Calculated properties

Q: What does DFT (PBEsol) give for the Hf-Ti-Pd compound Hf3TiPd2 (space group P4mm) (ε_biax = -1.6% in the (001) plane)?
A: The cell volume per atom is 17.9 A^3/atom.

Task: estimate the DFT (r2SCAN) result for the magnesium mercury zinc selenide Mg2HgZn2Se5 (space group I-4m2) (under 0.5 GPa).
Answer: cell volume per atom 25.2 A^3/atom